crystal, space group, system, functional, calculated band gap [eV], experiment
CaF2, "Fm-3m, no. 225", -, RPBE, 7.2, band gap 11.8 eV
Mg3Cd5O8, "Pm, no. 6", -, HSE06@PBE, 1.7, -
BeSe, F-43m, on the lattice of BeS, HSE06@PBE, 3.0, "unstrained BeSe (adamantine, F-43m): band gap 4.3 eV (300 K)"
Cd2HgS2Se, "P3m1, no. 156", -, GW (G₀W₀@PBE), 0.7, -
SrTiO3, Amm2, at 4.5 GPa, GW (G₀W₀@PBE), 3.4, "SrTiO3 (perovskite): band gap 3.2 eV (n-type anode, band-gap light photon energy)"
TiSn3S4Se4, "Cm, no. 8", under uniaxial strain of -3% in the [100] direction, DFT (PBEsol), 0.0, -
LiAuSb, "P4/nmm, no. 129", -1% (100) biaxial strain, SCAN, 0.0, -
NaAlSTe, "Pmm2, no. 25", -, r2SCAN meta-GGA, 0.7, -
La2SO6, "C2/c, no. 15", "+1.6% (010) biaxial strain, out-of-plane dimension fixed", DFT (PBE), 4.7, "unstrained La2SO6 (monoclinic, C2/c): band gap 5.3 eV"
V2C, P-3m1, -, r2SCAN meta-GGA, 0.0, "VC0.5 (alloy, orthorhombic, Pbcn): band gap 0 eV (a metal, no gap)"
zinc-blende GaN, "F-43m, no. 216", pressure: 1.5 GPa, HSE06@PBE, 2.8, "GaN (zincblende, F-43m) at ambient pressure: band gap 3.3 eV (0 K, direct)"
TiSiN2O, "P21, no. 4", +4.5% (001) biaxial strain, HSE06 hybrid DFT, 3.5, -